Simulation summary

| compound | space group | case | method | remark | result |
|---|---|---|---|---|---|
| non-crystalline In-Ga oxide of metal composition In:Ga = 1:1 | - | O atom (neighbours In at 2.03 Å (which has 5 O), In at 2.04 Å (6 O), In at 2.10 Å (6 O)), defect-free, quenched sample 7, 1 eV broadening, energy scale calibrated to ZnO's measured peak | r²SCAN with half a core hole | not checked against measurements; a learned potential made the glass | maximum cross-section σ_max of the 1st of 2 O K-edge absorption peaks 0.99 Mb; peak absorption cross section at the oxygen K edge (2nd peak out of 2) 1.04 Mb |
| baddeleyite-type hafnia | - | Zr-Si pair (Zr(Hf)–Si(Hf)), charge -1, spin 1/2, about C1 symmetry, nucleus: O with 3 Hf at 2.05 to 2.15 Å, 2.75 Å from the atom with the most spin | HSE06 | - | site-projected net spin of p character (PAW sphere) 0.012 electrons |
| non-crystalline Ga-Zn oxide of metal composition Ga:Zn = 1:5 | - | Zn atom (bonded to 4 O; 3.06 Å from the defect) at interstitial H (charge +1; as a hydroxyl; nearest metals Zn at 2.4 Å, Zn at 2.6 Å, Zn at 3.1 Å, Ga at 3.1 Å and Zn at 3.1 Å) | r2SCAN | such values missed their lab check; a learned potential made the glass | ⁶⁷Zn NMR quadrupolar coupling parameter C_Q 15.7 MHz; electric field gradient asymmetry parameter 0.36 |
| Ge dangling bond back-bonded to three Ge atoms near the SiO2/Ge(001) interface | - | 1.1 Å into the Ge from interface 2, total charge 0, reaction: Ge• + H2O → Ge-OH + H | HISS | one path at one site in one model; the released atom ends up bonded, not free; not checked against measurements | reaction energy (negative = exothermic) 1.13 eV |
| AlN(10-10) with 2.2 × 10¹⁴ OH cm⁻² replaced by Br, starting from one OH per top Al and one H per top N | - | 0.93 nm² cell | r²SCAN+rVV10 | the starting surface has a lower form | change in vacuum level on surface modification, aligned to the potential in the slab interior 0.65 eV |
| a single Ag adatom on Cu(110) | - | - | transition-state theory on PBEsol with r²SCAN+rVV10's prefactor | the same calculation in r2SCAN+rVV10 missed its lab check on barriers | hopping rate per path in the second easiest direction at 25 °C 1.8e-06 s⁻¹; hopping rate per path in the second easiest direction at 100 °C 0.0082 s⁻¹; hopping rate per path in the second easiest direction at 250 °C 120 s⁻¹; hopping rate per path in the second easiest direction at 400 °C 24000 s⁻¹ |
| alpha-quartz GeO2 | P3121 | interstitial K, with the pure elements as reservoirs | rev-vdW-DF2 with HSE06 band edges | a lower state may be missing; not checked against measurements | formation energy (E_F = E_g/2) -1.80 eV; equilibrium charge state for a mid-gap Fermi level 1 e |
| SiH3Cl on Si-terminated CoSi2(111) with a preadsorbed CH2CHCH2 density of 6.3 × 10¹⁴ cm⁻² | - | 1.12 nm² cell | r²SCAN+rVV10//rev-vdW-DF2 | the same calculation in rev-vdW-DF2 missed its lab check on clean surfaces; the surface itself rearranges; the search may have missed a lower arrangement of the layer | adsorption energy, with more negative values meaning stronger binding -0.34 eV; change in adsorbate binding energy from the clean surface (positive = weakened, negative = strengthened) -0.05 eV |
| oxidative attack of Br2 on the Cd–S bond of the Cd(OH)(H2O)2–SH cluster model of CdS in water | - | 3 further explicit waters, etchant at 1 mol/L, multistep oxidation | r²SCAN-D4/SMD//B3LYP-D4 | this method missed its lab check; the change with temperature is unreliable; the metal has fewer neighbors than in many solids, so may react far more easily than its film; the metal may hold too few waters; ωB97M-V's barriers on metals are below measured ones | log10(k_Eyring/s⁻¹) per bond at 80 °C with 1 mol/L etchant 6.9 |
| bare WC(0001), ending in W | - | ordered monolayer of the amine C8H19N (R-NH2 → RNH2*, R = octyl), 3.9 molecules per nm², 2 per cell | BEEF-vdW on rev-vdW-DF2 geometries | not checked against measurements | ΔE_rxn per molecule (vs uncoated surface + gas, negative if favourable) -1.23 eV; substrate workfunction (WF) before SAM deposition 5.11 eV |
| monoclinic ZrO2(010) between TiN(001) electrodes with 5.5 more O per nm² | - | N atom (bonded to 6 Ti at 2.09 to 2.14 Å; 3.1 Å from the defect's centre; 4.3 Å into the electrode from the electrode's outer plane) at an N vacancy (4.3 Å into the electrode from the electrode's outer plane) in a stack | LAK ΔSCF on r²SCAN geometries | atoms' shifts narrowly missed their lab check; one small model of the interface | N 1s BE shift vs. the same atom without the defect 0.13 eV |
| zinc-blende SiGe | - | substitutional Ta impurity at the Si site (Ta(Si)), an ordered alloy, charge -1, spin 1, about Td symmetry, nucleus: Ta with 4 Ge at 2.52 Å, part of the defect and with the most spin | PBEsol on HSE06 geometries | transition-metal guests' couplings missed their lab check; much of the isotropic part may be the PAW potential's error; the PAW potential made test molecules' isotropic parts too large; the orbital term is left out, and may be large; the isotropic part lacks core polarization | isotropic hyperfine coupling constant of ¹⁸¹Ta -28.8 MHz |